Simulation summary

In-Ga-Zn oxide (amorphous, 2:3:1 metal atomic ratio), O atom (bonded to 3 In and 1 Zn; to 2 In and 1 Zn without the defect; 3.17 Å from the defect) at an O vacancy holding one H (charge -1; as H on metal; the missing O was bonded to 1 In, 2 Ga and 1 Zn; nearest metals Ga at 1.6 Å, Ga at 1.8 Å, Zn at 2.5 Å, In at 2.8 Å and Ga at 3.3 Å); r2SCAN (remark: not checked against measurements; a learned potential made the glass; metals trap two of the electrons, and in HSE06 such forms are almost never as stable as charge +1; without the cell's charged background, about 0.2 eV higher per unit of positive charge; with the core hole its sign may differ); initial-state chemical shift of the O 1s binding energy from its mean in the defect-free film: 0.12 eV; defect-induced initial-state shift in the O 1s binding energy of the same atom: 0.25 eV
a-InGaO (In:Ga = 1:5), O atom (bonded to 1 In and 2 Ga; 2.90 Å from the defect) at an O vacancy (charge 0; the missing O was bonded to 1 In and 2 Ga; nearest metals Ga at 1.5 Å, In at 1.8 Å, Ga at 2.3 Å, Ga at 3.2 Å and Ga at 3.4 Å); r2SCAN (remark: not checked against measurements; a learned potential made the glass; with the core hole its sign may differ); initial-state chemical shift of the O 1s binding energy from its mean in the defect-free film: 0.17 eV; defect-induced initial-state shift in the O 1s binding energy of the same atom: -0.12 eV
a-InZnO (In:Zn = 1:1), O atom (bonded to 2 In and 2 Zn; 3.17 Å from the defect) at interstitial H (charge +1; as a hydroxyl; nearest metals In at 2.6 Å, In at 2.6 Å, In at 2.8 Å, Zn at 2.9 Å and Zn at 3.1 Å); r2SCAN (remark: not checked against measurements; a learned potential made the glass; without the cell's charged background, about 0.2 eV higher per unit of positive charge; with the core hole its sign may differ); initial-state chemical shift of the O 1s binding energy from its mean in the defect-free film: 0.51 eV; defect-induced initial-state shift in the O 1s binding energy of the same atom: 0.23 eV
a-GaZnO (Ga:Zn = 2:1), O atom (bonded to 2 Ga and 1 Zn; 3.97 Å from the defect) at an O vacancy with one H 2.5 Å away (charge -1; as H on metal; the missing O was bonded to 2 Ga and 2 Zn; the metals nearest to the vacant site are Zn at 1.6 Å, Ga at 2.1 Å, Ga at 2.2 Å, Zn at 2.4 Å and Ga at 3.6 Å); r2SCAN (remark: not checked against measurements; a learned potential made the glass; metals trap two of the electrons; without the cell's charged background, about 0.2 eV higher per unit of positive charge; with the core hole its sign may differ); initial-state chemical shift of the O 1s binding energy from its mean in the defect-free film: 0.07 eV; defect-induced initial-state shift in the O 1s binding energy of the same atom: 0.03 eV
a-InGaO (In:Ga = 1:1), O atom (bonded to 1 In and 2 Ga; 2.55 Å from the defect) at an O vacancy with one H 3.2 Å away (charge -1; as H on metal; the missing O was bonded to 3 In and 1 Ga; the metals nearest to the vacant site are Ga at 1.7 Å, In at 1.8 Å, In at 2.5 Å, Ga at 3.6 Å and Ga at 3.7 Å); r2SCAN (remark: not checked against measurements; a learned potential made the glass; metals trap two of the electrons, and in HSE06 such forms are almost never as stable as charge +1; without the cell's charged background, about 0.2 eV higher per unit of positive charge; with the core hole its sign may differ); initial-state chemical shift of the O 1s binding energy from its mean in the defect-free film: -0.13 eV; defect-induced initial-state shift in the O 1s binding energy of the same atom: 0.28 eV
In-Ga-Zn oxide (amorphous, 2:1:3 metal atomic ratio), O atom (bonded to 1 In and 3 Zn; to 4 Zn without the defect; 2.99 Å from the defect) at an O vacancy holding one H (charge -1; as H on metal; the missing O was bonded to 1 Ga and 3 Zn; nearest metals Ga at 1.8 Å, Zn at 1.9 Å, Zn at 2.5 Å, Zn at 2.9 Å and Zn at 3.3 Å); r2SCAN (remark: not checked against measurements; a learned potential made the glass; it may ionize in a larger cell; metals trap two of the electrons, and in HSE06 such forms are almost never as stable as charge +1; without the cell's charged background, about 0.2 eV higher per unit of positive charge; with the core hole its sign may differ); initial-state chemical shift of the O 1s binding energy from its mean in the defect-free film: -0.50 eV; defect-induced initial-state shift in the O 1s binding energy of the same atom: -0.29 eV
a-InGaO (In:Ga = 1:2), O atom (bonded to 1 In and 3 Ga; 3.00 Å from the defect) at interstitial H (charge +1; as a hydroxyl; nearest metals Ga at 2.4 Å, In at 2.8 Å, Ga at 2.8 Å, In at 3.0 Å and Ga at 3.1 Å); r2SCAN (remark: not checked against measurements; a learned potential made the glass; without the cell's charged background, about 0.2 eV higher per unit of positive charge; with the core hole its sign may differ); initial-state chemical shift of the O 1s binding energy from its mean in the defect-free film: 0.26 eV; defect-induced initial-state shift in the O 1s binding energy of the same atom: 0.00 eV
In-Ga-Zn oxide (amorphous, 5:1:3 metal atomic ratio), O atom (bonded to 4 In; 2.62 Å from the defect) at an O vacancy (charge +2; the missing O was bonded to 3 In and 1 Zn; nearest metals Zn at 2.2 Å, In at 2.4 Å, In at 2.5 Å, In at 2.6 Å and In at 3.0 Å); r2SCAN (remark: not checked against measurements; a learned potential made the glass; without the cell's charged background, about 0.2 eV higher per unit of positive charge; with the core hole its sign may differ); initial-state chemical shift of the O 1s binding energy from its mean in the defect-free film: 0.04 eV; defect-induced initial-state shift in the O 1s binding energy of the same atom: 0.40 eV
amorphous In-Zn oxide (In:Zn = 5:1), O atom (bonded to 4 In; 3.32 Å from the defect) at interstitial H (charge +1; as a hydroxyl; nearest metals Zn at 2.5 Å, In at 2.6 Å, In at 2.7 Å, In at 2.9 Å and In at 3.1 Å); r2SCAN (remark: not checked against measurements; a learned potential made the glass; without the cell's charged background, about 0.2 eV higher per unit of positive charge; with the core hole its sign may differ); initial-state chemical shift of the O 1s binding energy from its mean in the defect-free film: -0.22 eV; defect-induced initial-state shift in the O 1s binding energy of the same atom: 0.10 eV
In-Ga-Zn oxide (amorphous, 3:1:2 metal atomic ratio), O atom (bonded to 3 In and 1 Ga; 3.52 Å from the defect) at an O vacancy holding one H (charge -1; as H on metal; the missing O was bonded to 1 In, 1 Ga and 2 Zn; nearest metals Ga at 2.0 Å, Zn at 2.1 Å, Zn at 2.1 Å, In at 2.5 Å and Ga at 3.3 Å); r2SCAN (remark: not checked against measurements; a learned potential made the glass; it may ionize in a larger cell; metals trap two of the electrons, and in HSE06 such forms are almost never as stable as charge +1; without the cell's charged background, about 0.2 eV higher per unit of positive charge; with the core hole its sign may differ); initial-state chemical shift of the O 1s binding energy from its mean in the defect-free film: 0.12 eV; defect-induced initial-state shift in the O 1s binding energy of the same atom: -0.20 eV
amorphous Ga2O3, O atom (bonded to 3 Ga; 3.26 Å from the defect) at interstitial H (charge -1; as a hydroxyl; nearest metals Ga at 2.4 Å, Ga at 2.5 Å, Ga at 2.7 Å, Ga at 3.3 Å and Ga at 3.3 Å); r2SCAN (remark: not checked against measurements; a learned potential made the glass; metals trap two of the electrons; includes a lasting rearrangement of the glass; without the cell's charged background, about 0.2 eV higher per unit of positive charge; with the core hole its sign may differ); initial-state chemical shift of the O 1s binding energy from its mean in the defect-free film: -0.03 eV; defect-induced initial-state shift in the O 1s binding energy of the same atom: 0.10 eV
amorphous In-Ga-Zn oxide (In:Ga:Zn = 2:1:1), O atom (bonded to 3 In and 1 Zn; 3.95 Å from the defect) at an O vacancy holding two H (charge 0; as two H on metals; the missing O was bonded to 1 In, 2 Ga and 1 Zn; nearest metals Ga at 1.7 Å, Zn at 1.8 Å, In at 2.2 Å, Ga at 3.1 Å and In at 3.7 Å); r2SCAN (remark: not checked against measurements; a learned potential made the glass; with the core hole its sign may differ); initial-state chemical shift of the O 1s binding energy from its mean in the defect-free film: -0.09 eV; defect-induced initial-state shift in the O 1s binding energy of the same atom: 0.00 eV
a-GaZnO (Ga:Zn = 1:5), O atom (bonded to 4 Zn; 2.73 Å from the defect) at interstitial H (charge +1; as a hydroxyl; nearest metals Zn at 2.3 Å, Zn at 2.3 Å, Zn at 2.4 Å, Zn at 2.6 Å and Zn at 2.9 Å); r2SCAN (remark: not checked against measurements; a learned potential made the glass; without the cell's charged background, about 0.2 eV higher per unit of positive charge; with the core hole its sign may differ); initial-state chemical shift of the O 1s binding energy from its mean in the defect-free film: 0.14 eV; defect-induced initial-state shift in the O 1s binding energy of the same atom: 0.15 eV
am-In2O3, O atom (bonded to 4 In; 2.68 Å from the defect) at an O vacancy (charge +2; the missing O was bonded to 4 In; nearest metals In at 2.4 Å, In at 2.4 Å, In at 2.4 Å, In at 2.5 Å and In at 3.1 Å); r2SCAN (remark: not checked against measurements; a learned potential made the glass; without the cell's charged background, about 0.2 eV higher per unit of positive charge; with the core hole its sign may differ); initial-state chemical shift of the O 1s binding energy from its mean in the defect-free film: 0.23 eV; defect-induced initial-state shift in the O 1s binding energy of the same atom: 0.22 eV
a-InZnO (In:Zn = 1:3), O atom (bonded to 1 In and 3 Zn; 3.41 Å from the defect) at interstitial H (charge -1; as a hydroxyl; nearest metals Zn at 2.5 Å, Zn at 2.6 Å, Zn at 2.7 Å, Zn at 2.7 Å and Zn at 2.8 Å); r2SCAN (remark: not checked against measurements; a learned potential made the glass; it may ionize in a larger cell; metals trap two of the electrons, and in HSE06 such forms are almost never as stable as charge +1; includes a lasting rearrangement of the glass; without the cell's charged background, about 0.2 eV higher per unit of positive charge; with the core hole its sign may differ); initial-state chemical shift of the O 1s binding energy from its mean in the defect-free film: 0.17 eV; defect-induced initial-state shift in the O 1s binding energy of the same atom: 0.10 eV
In-Ga-Zn oxide (amorphous, 2:1:2 metal atomic ratio), O atom (bonded to 1 In and 3 Zn; 2.68 Å from the defect) at an O vacancy holding one H (charge +1; as H on metal; the missing O was bonded to 1 In and 3 Zn; nearest metals Zn at 1.9 Å, Zn at 2.3 Å, Zn at 2.5 Å, In at 2.8 Å and Zn at 3.8 Å); r2SCAN (remark: not checked against measurements; a learned potential made the glass; without the cell's charged background, about 0.2 eV higher per unit of positive charge; with the core hole its sign may differ); initial-state chemical shift of the O 1s binding energy from its mean in the defect-free film: -0.14 eV; defect-induced initial-state shift in the O 1s binding energy of the same atom: 0.01 eV
am-InGaZnO4, O atom (bonded to 2 In and 1 Ga; 2.90 Å from the defect) at an O vacancy (charge +2; the missing O was bonded to 1 In, 1 Ga and 2 Zn; nearest metals Zn at 1.9 Å, Ga at 2.0 Å, Zn at 2.4 Å, In at 2.5 Å and Ga at 3.2 Å); r2SCAN (remark: not checked against measurements; a learned potential made the glass; without the cell's charged background, about 0.2 eV higher per unit of positive charge; with the core hole its sign may differ); initial-state chemical shift of the O 1s binding energy from its mean in the defect-free film: 0.04 eV; defect-induced initial-state shift in the O 1s binding energy of the same atom: 0.14 eV
In-Ga-Zn oxide (amorphous, 4:2:3 metal atomic ratio), O atom (bonded to 2 In and 1 Ga; 3.41 Å from the defect) at an O vacancy (charge +2; the missing O was bonded to 2 In, 1 Ga and 1 Zn; nearest metals In at 2.1 Å, Zn at 2.3 Å, Ga at 2.5 Å, In at 2.7 Å and In at 3.4 Å); r2SCAN (remark: not checked against measurements; a learned potential made the glass; without the cell's charged background, about 0.2 eV higher per unit of positive charge; with the core hole its sign may differ); initial-state chemical shift of the O 1s binding energy from its mean in the defect-free film: 0.65 eV; defect-induced initial-state shift in the O 1s binding energy of the same atom: 0.46 eV
a-InGaO (In:Ga = 2:1), O atom (bonded to 2 In and 1 Ga; 2.08 Å from the defect) at interstitial H (charge -1; as a hydroxyl; nearest metals In at 2.8 Å, In at 2.8 Å, In at 3.0 Å, In at 3.0 Å and In at 3.2 Å); r2SCAN (remark: not checked against measurements; a learned potential made the glass; metals trap two of the electrons, and in HSE06 such forms are almost never as stable as charge +1; includes a lasting rearrangement of the glass; without the cell's charged background, about 0.2 eV higher per unit of positive charge; with the core hole its sign may differ); initial-state chemical shift of the O 1s binding energy from its mean in the defect-free film: -0.15 eV; defect-induced initial-state shift in the O 1s binding energy of the same atom: -0.09 eV
In-Ga-Zn oxide (amorphous, 3:2:1 metal atomic ratio), O atom (bonded to 2 In and 1 Ga; 2.88 Å from the defect) at interstitial H (charge -1; as H on metal; nearest metals Zn at 1.8 Å, In at 1.9 Å, Ga at 2.6 Å, Ga at 3.0 Å and In at 3.0 Å); r2SCAN (remark: not checked against measurements; a learned potential made the glass; usually not the lowest form at this charge; without the cell's charged background, about 0.2 eV higher per unit of positive charge; with the core hole its sign may differ); initial-state chemical shift of the O 1s binding energy from its mean in the defect-free film: -0.17 eV; defect-induced initial-state shift in the O 1s binding energy of the same atom: -0.29 eV
In-Ga-Zn oxide (amorphous, 1:3:2 metal atomic ratio), O atom (bonded to 1 Ga and 3 Zn; to 1 Ga and 2 Zn without the defect; 2.89 Å from the defect) at an O vacancy (charge 0; the missing O was bonded to 1 In, 2 Ga and 1 Zn; nearest metals In at 1.6 Å, Ga at 2.0 Å, Zn at 2.1 Å, Ga at 2.2 Å and Zn at 3.6 Å); r2SCAN (remark: not checked against measurements; a learned potential made the glass; with the core hole its sign may differ); initial-state chemical shift of the O 1s binding energy from its mean in the defect-free film: -0.05 eV; defect-induced initial-state shift in the O 1s binding energy of the same atom: 0.23 eV
amorphous In-Ga-Zn oxide (In:Ga:Zn = 3:1:1), O atom (bonded to 3 In and 1 Zn; 3.42 Å from the defect) at an O vacancy (charge +2; the missing O was bonded to 2 In and 2 Zn; nearest metals Zn at 2.2 Å, In at 2.5 Å, Zn at 2.6 Å, In at 2.7 Å and Zn at 3.6 Å); r2SCAN (remark: not checked against measurements; a learned potential made the glass; without the cell's charged background, about 0.2 eV higher per unit of positive charge; with the core hole its sign may differ); initial-state chemical shift of the O 1s binding energy from its mean in the defect-free film: 0.10 eV; defect-induced initial-state shift in the O 1s binding energy of the same atom: 0.21 eV
In-Ga-Zn oxide (amorphous, 10:1:1 metal atomic ratio), O atom (bonded to 4 In; 3.24 Å from the defect) at an O vacancy (charge 0; the missing O was bonded to 4 In; nearest metals In at 1.7 Å, In at 2.0 Å, In at 2.5 Å, In at 2.9 Å and Zn at 3.7 Å); r2SCAN (remark: not checked against measurements; a learned potential made the glass; with the core hole its sign may differ); initial-state chemical shift of the O 1s binding energy from its mean in the defect-free film: -0.37 eV; defect-induced initial-state shift in the O 1s binding energy of the same atom: 0.11 eV
a-GaZnO (Ga:Zn = 5:1), O atom (bonded to 3 Ga; 3.99 Å from the defect) at an O vacancy (charge 0; the missing O was bonded to 3 Ga and 1 Zn; nearest metals Ga at 1.6 Å, Ga at 1.8 Å, Ga at 2.1 Å, Zn at 2.7 Å and Ga at 3.5 Å); r2SCAN (remark: not checked against measurements; a learned potential made the glass; with the core hole its sign may differ); initial-state chemical shift of the O 1s binding energy from its mean in the defect-free film: 0.26 eV; defect-induced initial-state shift in the O 1s binding energy of the same atom: 0.14 eV
In-Ga-Zn oxide (amorphous, 1:4:1 metal atomic ratio), O atom (bonded to 3 Ga; 3.91 Å from the defect) at an O vacancy (charge +2; the missing O was bonded to 1 In and 2 Ga; nearest metals In at 1.8 Å, Ga at 2.2 Å, Ga at 2.5 Å, In at 3.2 Å and Ga at 3.5 Å); r2SCAN (remark: not checked against measurements; a learned potential made the glass; includes a lasting rearrangement of the glass; without the cell's charged background, about 0.2 eV higher per unit of positive charge; with the core hole its sign may differ); initial-state chemical shift of the O 1s binding energy from its mean in the defect-free film: -0.12 eV; defect-induced initial-state shift in the O 1s binding energy of the same atom: 0.27 eV
a-GaZnO (Ga:Zn = 1:1), O atom (bonded to 2 Ga and 1 Zn; 2.93 Å from the defect) at interstitial H (charge -1; as H on metal; nearest metals Ga at 1.6 Å, Zn at 1.7 Å, Zn at 2.7 Å, Ga at 2.7 Å and Ga at 3.2 Å); r2SCAN (remark: not checked against measurements; a learned potential made the glass; usually not the lowest form at this charge; includes a lasting rearrangement of the glass; without the cell's charged background, about 0.2 eV higher per unit of positive charge; with the core hole its sign may differ); initial-state chemical shift of the O 1s binding energy from its mean in the defect-free film: 0.05 eV; defect-induced initial-state shift in the O 1s binding energy of the same atom: 0.10 eV
a-InZnO (In:Zn = 1:2), O atom (neighbours Zn at 1.84 Å (which has 3 O), Zn at 1.89 Å (4 O), In at 2.02 Å (5 O); 3.56 Å from the defect) at an O vacancy (charge 0; the missing O was bonded to 1 In and 3 Zn; nearest metals Zn at 1.7 Å, In at 2.4 Å, Zn at 2.4 Å, Zn at 2.7 Å and Zn at 3.0 Å); r2SCAN (remark: not checked against measurements; a learned potential made the glass; with the core hole its sign may differ); initial-state chemical shift of the O 1s binding energy from its mean in the defect-free film: -0.17 eV; defect-induced initial-state shift in the O 1s binding energy of the same atom: -0.45 eV
amorphous In-Ga-Zn oxide (In:Ga:Zn = 4:1:1), O atom (bonded to 2 In and 2 Ga; 3.68 Å from the defect) at an O vacancy with one H 2.9 Å away (charge -1; as H on metal; the missing O was bonded to 3 In and 1 Zn; the metals nearest to the vacant site are In at 1.9 Å, In at 2.1 Å, Zn at 2.2 Å, In at 2.2 Å and In at 3.6 Å); r2SCAN (remark: not checked against measurements; a learned potential made the glass; it may ionize in a larger cell; metals trap two of the electrons, and in HSE06 such forms are almost never as stable as charge +1; without the cell's charged background, about 0.2 eV higher per unit of positive charge; with the core hole its sign may differ); initial-state chemical shift of the O 1s binding energy from its mean in the defect-free film: -0.05 eV; defect-induced initial-state shift in the O 1s binding energy of the same atom: 0.00 eV
a-InZnO (In:Zn = 2:1), O atom (bonded to 4 In; 3.24 Å from the defect) at an O vacancy holding one H (charge +1; as H on metal; the missing O was bonded to 3 In and 1 Zn; nearest metals Zn at 2.0 Å, In at 2.1 Å, In at 2.2 Å, In at 2.8 Å and In at 3.5 Å); r2SCAN (remark: not checked against measurements; a learned potential made the glass; without the cell's charged background, about 0.2 eV higher per unit of positive charge; with the core hole its sign may differ); initial-state chemical shift of the O 1s binding energy from its mean in the defect-free film: 0.27 eV; defect-induced initial-state shift in the O 1s binding energy of the same atom: 0.15 eV
amorphous In-Ga oxide (In:Ga = 3:1), O atom (bonded to 3 In; 3.63 Å from the defect) at an O vacancy holding one H (charge +1; as H on metal; the missing O was bonded to 3 In and 1 Ga; nearest metals In at 2.1 Å, Ga at 2.2 Å, In at 2.2 Å, In at 2.5 Å and In at 3.4 Å); r2SCAN (remark: not checked against measurements; a learned potential made the glass; without the cell's charged background, about 0.2 eV higher per unit of positive charge; with the core hole its sign may differ); initial-state chemical shift of the O 1s binding energy from its mean in the defect-free film: -0.33 eV; defect-induced initial-state shift in the O 1s binding energy of the same atom: -0.01 eV
a-GaZnO (Ga:Zn = 1:2), O atom (bonded to 1 Ga and 2 Zn; to 1 Ga and 3 Zn without the defect; 2.76 Å from the defect) at an O vacancy with one H 2.8 Å away (charge -1; as H on metal; the missing O was bonded to 3 Ga; the metals nearest to the vacant site are Ga at 1.5 Å, Ga at 1.6 Å, Ga at 2.5 Å, Zn at 3.3 Å and Zn at 3.7 Å); r2SCAN (remark: not checked against measurements; a learned potential made the glass; metals trap two of the electrons, and in HSE06 such forms are almost never as stable as charge +1; without the cell's charged background, about 0.2 eV higher per unit of positive charge; with the core hole its sign may differ); initial-state chemical shift of the O 1s binding energy from its mean in the defect-free film: -0.77 eV; defect-induced initial-state shift in the O 1s binding energy of the same atom: -0.78 eV
amorphous In-Ga-Zn oxide (In:Ga:Zn = 1:3:6), O atom (bonded to 1 Ga and 2 Zn; 2.46 Å from the defect) at an O vacancy holding one H (charge +1; as H on metal; the missing O was bonded to 2 Ga and 2 Zn; nearest metals Zn at 1.8 Å, Ga at 1.9 Å, Ga at 2.4 Å, Zn at 2.4 Å and Ga at 3.5 Å); r2SCAN (remark: not checked against measurements; a learned potential made the glass; without the cell's charged background, about 0.2 eV higher per unit of positive charge; with the core hole its sign may differ); initial-state chemical shift of the O 1s binding energy from its mean in the defect-free film: -0.03 eV; defect-induced initial-state shift in the O 1s binding energy of the same atom: 0.36 eV